Calculated properties

bare Co(0001) slab, reaction [C4H9S]* + MoO2Cl2 → Cl* + [C4H9S]MoO2Cl at a full inhibitor layer of butanethiol (bound by BuSH → C4H9S* + ½ H2; 6.1 per nm²), cell footprint 1.47 nm² by optB88-vdW//r²SCAN+rVV10 (remark: not checked against measurements; the separated products may be too high) → reaction energy from the separated reactants to the separated products 1.53 eV